First-principles data

rock-salt InN by DFT-r2SCAN → calculated lowest direct band-gap energy E_dir 1.253 eV; vs experiment: InN (P63mc): band gap 0.7 eV (300 K, direct)
B2NP [Cm, no. 8] by HSE06@PBE → calculated lowest direct band-gap energy E_dir 1.993 eV
ZrS2, sheet by DFT (LDA) → calculated lowest direct band-gap energy E_dir 1.533 eV
In2GaAlS6 [R3, no. 146] by DFT-PBEsol → calculated lowest direct band-gap energy E_dir 1.140 eV
HfSi2O6 [C2, no. 5] by DFT-r2SCAN → calculated lowest direct band-gap energy E_dir 6.020 eV
anatase TiO2 by B3LYP → calculated lowest direct band-gap energy E_dir 4.161 eV; vs experiment: smallest direct gap 3.5 eV (anatase)
SnSSe [P3m1, no. 156] by PBE0@PBE → calculated lowest direct band-gap energy E_dir 2.204 eV
Be2PI [P3m1, no. 156] by DFT-HSE06 → calculated lowest direct band-gap energy E_dir 3.756 eV